Ag2NaLiZn2Se4 (C222) by DFT (PBEsol) => V/N 28.8 Å³/atom
MgZn₂Se₃ (I-4m2), biaxially strained by -3% in the (001) plane by HSE06 hybrid DFT => calculated band gap Eg 2.77 eV
ordered InPSTe₂.₅Se₀.₅ (P1) by r2SCAN meta-GGA (remark: doubtful) => average ε∞ 8.150, directionally averaged long-wavelength refractive index 2.855
KCo₂As₂ (I4/mmm) by r2SCAN meta-GGA => ΔHf -0.39 eV/atom
GaOCl (gallium oxychloride) (Pmmn) by G0W0+BSE => lowest direct exciton binding energy 0.691 eV, RI at 589 nm (incl. excitons) 1.901
VOCl (vanadium(III) oxychloride) (C2/m) by TM => net magnetic moment μ 0.67 μ_B/atom
ordered In₀.₄Ga₀.₆P₀.₆As₀.₄ (R3m), biaxially strained by +1.5% in the (11-20) plane by AM05 => calculated band gap Eg 0.00 eV
Ca₂IrInN (P4/mmm) by PET-OMat-S (machine-learned potential) => stiffness matrix element C44 44.38 GPa, νH 0.302, polycrystalline P-wave velocity 4.263 km s⁻¹, transverse elastic wave velocity in the polycrystal 2.268 km s⁻¹, Debye temperature derived from elastic moduli 275.8 K
Cs₂TlInCl₄ (P2/m) by DFT-LDA => G_Hill 8.16 GPa, VRH Young's modulus 21.97 GPa, νH 0.346, polycrystalline P-wave velocity 2.796 km s⁻¹, transverse elastic wave velocity in the polycrystal 1.355 km s⁻¹
VFe4AlGe2 (R-3m), on the lattice of VFe4AlSi2 by PET-OMat-S (machine-learned potential) (remark: without LO-TO splitting) => highest Γ-point phonon frequency 378 cm-1
1T-hafnium diselenide, uniaxially strained by -0.8% along [11-20] by rev-vdW-DF2 => V/N 24.7 Å³/atom
Sc6Zn2Al3In (I4mm) by DFT-LDA (remark: doubtful: it includes the strain energy of another functional's geometry) => mixing enthalpy with respect to P4/mmm Sc₃ZnAl₂ and P4/mmm Sc₃ZnIn₂ 6.702 meV per atom
CaHgCl₂ (R-3m) by r2SCAN meta-GGA => lowest zone-center optical phonon frequency (negative if imaginary) 17.01 cm-1, average ε∞ 3.106, directionally averaged long-wavelength refractive index 1.762, refractive index difference ne − no -0.129
ordered TlInBr₀.₅Cl₂.₅ (P1) by r2SCAN meta-GGA => V/N 32.5 Å³/atom
MgSc₂O (R3m) by SevenNet-l3i5 (machine-learned potential) => stiffness matrix element C44 37.37 GPa, νH 0.332, polycrystalline P-wave velocity 7.288 km s⁻¹, transverse elastic wave velocity in the polycrystal 3.652 km s⁻¹, Debye temperature derived from elastic moduli 472.3 K
AlBP₂ (P-4m2) by rMS-RPBEl => V/N 16.0 Å³/atom
SrMn₂Bi₂ (P-3m1), same cell size and shape as CaMn₂Bi₂ by HISS (remark: doubtful) => calculated band gap Eg 0.25 eV
Mn4Ni4BiSb3 (P-43m) by AM05 => calculated band gap Eg 0.00 eV
MnHfN₂ (P3m1) by r2SCAN meta-GGA (remark: doubtful: a missing or small moment may come from starting with too little spin, or none) => lowest zone-center optical phonon frequency (negative if imaginary) 183.7 cm-1
Hf₃TaC₄ (I4/mmm) by DFT-LDA => DOS near EF (about ±0.2 eV) 0.203 states/eV per atom
PrInSe₂ (Amm2) by WC => DOS near EF (about ±0.2 eV) 3.683 states/eV per atom, avg. Fermi velocity vF 0.313 10⁵ m/s, spin polarization ratio near the Fermi energy 97.93 %, largest on-site spin moment 2.106 Bohr magnetons
Mg₂CdCuS₄ (R3m) by r2SCAN meta-GGA => ρ_calc 4.176 g/cc, average nearest-neighbour interatomic distance 2.572 Å, lattice parameter a 3.666 Å, cell parameter along the c axis 36.16 Å, mean bond length between the Cu site and its 6 nearest neighbours 2.505 Å
BeHgZnS3 (Imm2), +0.75% biaxial strain in the (100) plane by PET-OMAD-S (machine-learned potential) => V/N 19.3 Å³/atom
AgCNS (R3m) by r2SCAN meta-GGA => lowest zone-center optical phonon frequency (negative if imaginary) 51.35 cm-1, average ε∞ 3.359, directionally averaged long-wavelength refractive index 1.833, refractive index difference ne − no 0.274